formula & symmetry & system & theory & remark & result \\
\hline
isolated system of one neutral cadmium atom and one neutral tin atom & - & lowest electronic state found & scalar-relativistic r²SCAN & - & highest occupied orbital energy (0.8 Å apart) -6.60 eV; highest occupied orbital energy (0.9 Å apart) -6.78 eV; highest occupied orbital energy (1 Å apart) -7.06 eV; highest occupied orbital energy (1.1 Å apart) -5.65 eV; highest occupied orbital energy (1.2 Å apart) -5.12 eV; highest occupied orbital energy (1.3 Å apart) -5.20 eV \\
bixbyite In$_2$O$_3$ & Ia$\bar{3}$, No. 206 & point defect $\mathrm{Ga_{In}}$, S6-symmetric In site, charge +2, no free-carrier scattering & PBEsol (partly with r²SCAN force constants) + T-matrix and Boltzmann transport & the same calculation in r2SCAN missed its lab check on dopants that give free carriers; the defect's scattering is probably a little low; rough, as an atom is too loosely held to be harmonic & threshold defect concentration (lowering the lattice thermal conductivity at 300 K by 10%) 1.8e+19 cm⁻³; threshold defect concentration (lowering the lattice thermal conductivity at 300 K by 50%) 3.3e+20 cm⁻³ \\
gas-phase activation of NH$_3$ by Ir(acac)(CO)$_2$ to give the oxidative-addition product IrH(acac)(NH$_2$)(CO)$_2$ & - & acac: acetylacetonate & ωB97M-V//ωB97X-D3(BJ) & this method missed its lab check on activation energies & activation enthalpy at 298 K (from separated reactants, singlet path) 160.8 kJ/mol \\
diamond cubic Si & Fd$\bar{3}$m, No. 227 & point defect $\mathrm{S_{Si}}$, charge +2 & r2SCAN meta-GGA & such values missed their lab check; one k-point can split like atoms by about 0.3 eV; the frozen core may make Si's shifts 10 to 20% too large & initial-state Si 2p binding-energy shift from the perfect crystal (mean over 4 atoms 2.4 Å from the defect's centre) 1.60 eV; initial-state Si 2p binding-energy shift from the perfect crystal (mean over 2 atoms 3.8 Å from the defect's centre) 0.64 eV; initial-state Si 2p binding-energy shift from the perfect crystal (mean over 10 atoms 3.9 Å from the defect's centre) 0.64 eV \\
tetragonal (P42/nmc) ZrO2 with Sr on 3.12% of the cation sites and Mo on 3.12% of the cation sites & - & stress-free, one quasi-random Zr30SrMoO64 cell & r²SCAN+rVV10 & not checked against measurements & mean optical permittivity 5.10 \\
gaseous BF2(NH3) & - & name: amminedifluoroboron & ωB97X-D3(BJ) & - & zero-point energy 1.307 eV; lowest harmonic wavenumber 172 cm-1; highest harmonic wavenumber 3611 cm-1 \\
the reaction chd* → cyclo[CH2CHCHCHCHCH]* + H* on Si-terminated C54-TiSi2(111) & - & chd: 1,3-cyclohexadiene & harmonic transition-state theory on RPBE//rev-vdW-DF2 & - & log10 of the backward rate constant in s⁻¹ (300 °C, per site at unit coverages) 7.9; log10 of the reaction probability per collision from the gas (300 °C) -13.2 \\
cubic BAs & - & point defect $\mathrm{Ge_{B}}$, charge +1, no free-carrier scattering & PBEsol (partly with r²SCAN force constants) + T-matrix and Boltzmann transport & the same calculation in r2SCAN missed its lab check on dopants that give free carriers; from a small supercell, whose images affect the defect strongly & threshold defect concentration (lowering the lattice thermal conductivity at 300 K by 10%) 7.8e+17 cm⁻³; threshold defect concentration (lowering the lattice thermal conductivity at 300 K by 50%) 9.1e+18 cm⁻³ \\